Within PBEsol, the (010) surface of Zr2NiS4 [Cm] (7.3 Å film) is found to have a CBM depth below vacuum of 4.22 eV.

The (110) facet of intermetallic TiNb [P4/mmm] (film thickness 7.2 Å) was studied in r2SCAN+SOC, where its WF equals 4.74 eV.

The (11-20) facet of barium cobalt fluoride BaCoF$_{6}$ [R-3m] (film thickness 3.6 Å) was studied in r2SCAN, where its average nearest-neighbor distance ⟨d$_{NN}$⟩ equals 1.954 Å, its z$_{max}$ − z$_{min}$ of the slab's atomic positions equals 2.534 Å and its smallest interatomic separation equals 1.838 Å.

The neutral As self-interstitial in molybdenum arsenide MoAs [P3m1] (36-site supercell, μ_As at the As-rich limit) was studied in r2SCAN+D3(BJ), where its E$_{form}$ equals 5.60 eV.

TaNi2Ge3 [P4/mmm] was studied in LDA, where its DOS near E$_{F}$ (about ±0.4 eV) equals 0.623 states/eV per atom.

Within HSE06, the (110) facet of potassium sodium antimonide KNa$_{2}$Sb [Fm-3m] (film thickness 13.6 Å) is found to have a theoretical minimum vertical band gap of 0.934 eV. In the lab, KNa2Sb (cubic, AlCu2Mn type, Fm-3m) shows a band gap of 1.0 eV (p-type).

The (100) facet of lanthanum palladium antimonide LaPdSb$_{2}$ [P4/nmm] (film thickness 4.5 Å) was studied in optB88-vdW, where its WF equals 4.18 eV.

A neutral Si-on-Al antisite in a sheet of AlPSiS (48-atom supercell) was studied in HSE06 (remark: doubtful), where its CBM depth below vacuum equals 4.20 eV.

Within TM, the gold indium germanide Au$_{8}$In$_{2}$Ge [Immm] (remark: doubtful: it includes the strain energy of another functional's geometry) is found to have an enthalpy of formation of -0.03 eV atom⁻¹.

Within r2SCAN+SOC, the titanium tantalum niobium carbide Ti$_{2}$TaNbC$_{3}$ [R3m] is found to have a DOS near E$_{F}$ (about ±0.2 eV) of 0.525 states/eV per atom.

A neutral Ag vacancy in AgCuAl6 [Fm-3m] (32-atom cell, from the pure elements) was studied in HSE06 (remark: doubtful: it includes the strain energy of another functional's geometry), where its E$_{form}$ equals 0.15 eV.

Within HISS, an Y dopant on a Ba site (next to 5 Ba and 4 Ga) in intermetallic Ba$_{4}$AuGa [P4/mmm] (site fraction 1/16) (remark: doubtful: this method may have relaxed the cell to another structure than the given one) is found to have a DOS near E$_{F}$ (about ±0.4 eV) of 0.719 states/eV per atom.

Within LDA, a neutral Se-on-Ga antisite in yttrium gallium selenide YGaSe$_{2}$ [R-3m] (28-atom supercell) is found to have a net spin magnetization integrated over the cell of 2.937 μ_B and a largest atomic spin magnetic moment of 1.083 μ_B.

Within r2SCAN, the lead titanium niobium oxide Pb$_{2}$TiNbO$_{6}$ [P4/mmm] is found to have a lattice constant a of 4.004 Å, a unit-cell edge length c of 8.003 Å, a ρ of 8.429 g/cm^3, an average nearest-neighbor distance ⟨d$_{NN}$⟩ of 2.142 Å and a mean Pb–neighbor distance (12 nearest neighbors) of 2.833 Å.

Within r2SCAN, intermetallic Y$_{2}$Ag$_{2}$Mg$_{2}$Ga [Cm] is found to have a DOS near E$_{F}$ (about ±0.4 eV) of 0.584 states/eV per atom, a Hill-averaged shear modulus G$_{H}$ of 27.83 GPa, an isotropic Young's modulus in the Voigt–Reuss–Hill (VRH) scheme of 73.20 GPa, an Y$_{2}$Ag$_{2}$Ga$_{3}$–Y$_{2}$Ag$_{2}$Mg$_{3}$ mixing energy (C2/m endmembers as reference) of 7.495 meV atom⁻¹, a Poisson's ratio ν$_{H}$ in the Hill approximation of 0.315 and a polycrystalline longitudinal elastic wave velocity v$_{l}$ of 4.316 km/s.

Within B3PW91, a neutral As-on-Ga antisite (site 4 of 4) in InGa$_{4}$NAs$_{4}$ [Cm] (30-atom supercell) (remark: doubtful: the k-mesh, or the interpolation on it, may be too coarse) is found to have a net spin magnetization integrated over the cell of 0.000 μ_B and a largest atomic spin magnetic moment of 0.000 μ_B.

Within HSE06, a Bi dopant on a Te site (site 2 of 2) in Ge$_{6}$SSe$_{3}$Te$_{2}$ [P1] (site fraction 1/8) is found to have a theoretical electronic gap between occupied and empty levels of 0.000 eV.

Within MS-B86bl, the (101) facet of intermetallic RhGa$_{4}$ [P-42$_{1}$c] (film thickness 7.9 Å) is found to have a WF of 3.79 eV.

A Sn dopant on a Bi site in francium silver bismuth iodide Fr$_{2}$AgBiI$_{6}$ [Fm-3m] (site fraction 1/4) was studied in r2SCAN, where its lattice constant a equals 12.12 Å, its average distance from the dopant site to its 6 nearest neighbors equals 3.062 Å and its ΔV$_{atom}$/V$_{atom}$ equals -1.223 %.

Within GAM, Rb$_{3}$K$_{2}$CuAsP [R3m] is found to have an atomic volume of 34.4 Å³/atom.

Within LDA, Rb$_{2}$KTaNb$_{2}$O$_{9}$ [P3m1] is found to have an effective mass of electrons of 0.49 m₀.

Within r2SCAN, a Sn dopant on an In site (site 4 of 4) in In$_{6}$NP$_{5}$ [Pmm2] (site fraction 1/12) (remark: doubtful) is found to have a substitution energy E$_{sub}$ of 0.92 eV.

Within vdW-DF2, the cadmium mercury oxide Cd$_{2}$HgO$_{3}$ [R-3m] is found to have a theoretical bandgap energy of 0.00 eV.

Within r2SCAN+D3(BJ), the (001) surface of Sc2GaSn3 [I41/amd] (15.1 Å film) is found to have a theoretical bandgap energy of 0.00 eV.

Within r2SCAN, intermetallic Pd$_{4}$Au$_{4}$Bi [I4/mmm] is found to have a lattice constant a of 8.763 Å, a unit-cell edge length c of 4.021 Å, a ρ of 15.30 g/cm^3, an average nearest-neighbor distance ⟨d$_{NN}$⟩ of 2.860 Å and a smallest interatomic separation of 2.850 Å.

Within r2SCAN+D3(BJ)-ATM, a Na dopant on a Ca site in PbCl2-type CaF$_{2}$ (site fraction 1/8) is found to have a net spin magnetization integrated over the cell of 1 μ_B and a largest atomic spin magnetic moment of 0.232 μ_B.

Within HSE06, a Hf dopant on a Ga site in rock-salt GaN (site fraction 1/27) is found to have a theoretical largest energy gap near the Fermi level of 1.950 eV and a theoretical electronic gap between occupied and empty levels of 0.000 eV. Experimentally, undoped GaN (2H, P63mc) has a band gap of 3.39 eV (300 K).

Within r2SCAN-L, lautite (CuAsS) [Pnma] is found to have a DOS near E$_{F}$ (about ±0.4 eV) of 0.083 states/eV per atom.

A C dopant on a N site in manganese palladium nitride Mn$_{2}$PdN [C2/m] (site fraction 1/8) was studied in PBEsol, where its lattice constant a equals 4.848 Å, its cell length b equals 2.803 Å, its unit-cell edge length c equals 6.673 Å, its average distance from the dopant site to its 6 nearest neighbors equals 1.955 Å and its ΔV$_{atom}$/V$_{atom}$ equals -0.074 %.

intermetallic SrAuZn$_{3}$ [I4mm] was studied in PBEsol, where its atomic volume equals 20.1 Å³/atom.

Within r2SCAN, the (110) facet of intermetallic YAuCuIn [F-43m] (film thickness 7.1 Å) is found to have a specific surface energy of 1.14 J m⁻².

Fe substituting for V in MgV2O4 [I41/amd] (1 in 8) was studied in r2SCAN, where its net spin magnetization integrated over the cell equals 2.999 μ_B and its largest atomic spin magnetic moment equals 3.929 μ_B.